calcium pyrophosphate (P2$_1$/c) | DD-r2SCANH | energy by which the lowest direct gap exceeds the band gap with the DD-r2SCANH functional: 0.00 eV
LaAl$_3$Ge (I4mm) | PBE | volumetric mass density: 4.63 g/cc | energy above the lowest-energy combination of other phases: 35 meV/atom | cohesive energy per atom: 4.05 eV atom⁻¹ | density of states at the Fermi energy: 0.38 per eV per atom
HF/TFA (250 °C, 5000 Pa) | B3LYP-D3(BJ) (remark: the pressure is the additive's, beside 1,000 Pa of HF) | transition-state energy with the helper on nitride: -0.46 eV | transition-state energy E$_{TS}$ for the additive-assisted reaction on oxide: 0.26 eV
spinel MgSc2Se4 (Fd-3m) | r2SCAN+rVV10 | ΔE$_f$: -1.83 eV atom⁻¹
MoS$_2$:Nb (N_Nb = 10^19 cm⁻³, T$_{growth}$ = 1100 °C, anion share = 0.6) | Our DFT code (r2SCAN) | log₁₀ of the valence-band hole concentration in cm⁻³: 18.46 | acceptor depth: 0.0980 eV | log10 of the solubility limit in cm⁻³: 20.75 | chemical potential excess over saturation: -0.997 eV
Co2NiGa3 (P-3m1) | r2SCAN | volume per atom: 11.8 Å³ per atom
Si:B ([B] = 10^19.45 cm⁻³) grown at 850 °C | VASP (PBEsol with hybrid band edges) (remark: an upper limit) | log10 of the compensating charge density in cm⁻³: 12
Ti–V$_O$–Ta complex (threefold O site) in ZrO$_2$ at Δμ(O) = −4 eV | VASP (PBEsol, Makov-Payne) | thermal ionisation energy of the first trapped electron: 1.26 eV | relaxation energy for the first trapped electron: 0.778 eV | optical depth of the first trapped electron: 2.03 eV | effective electron correlation energy U: 0.299 eV | binding energy E$_{bind}$: -0.0532 eV
Nd$_3$CuAl$_5$ (Pmma), hydrogen at an interstitial site | r2SCAN (remark: 4f moments left out) | H binding energy (one added atom): 0.72 eV | effective volume of one added hydrogen atom: 0.3 Å³ | net spin moment change of the simulation cell after inserting one hydrogen atom: 0.00 Bohr magnetons
Ge: germanium with 2 N and 1 Si added, in charge state +2, structure 513b1f | Our DFT code (PBEsol) | E$_{rel}$ (start = 0): -3.45 eV
molybdenum diphosphide (C2/m) | r2SCAN | magnetization M: 0.00 μB/atom
HfO2: the (−111) surface of monoclinic HfO2 with 1 O and 4 H added, structure 08e428 | r2SCAN | E$_{rel}$ (start = 0): -3.26 eV
CN on the Si face of 3C-SiC(111) at +1% strain | VASP (PBE) (remark: counted from the hydrogen-terminated face) | additional surface stress: -2.87 N/m
AgAl$_5$Se$_8$ (F-43m) | r2SCAN+rVV10 | magnetization M: 0.00 μB/atom
ScNi$_3$ (Pmmn), hydrogen at an interstitial site | r2SCAN | H binding energy (one added atom): 0.51 eV | effective volume of one added hydrogen atom: 1.7 Å³ | net spin moment change of the simulation cell after inserting one hydrogen atom: 0.24 Bohr magnetons
PtAu$_2$In$_2$ (P-3m1) | r2SCAN+rVV10 | volume per atom: 20.6 Å³ per atom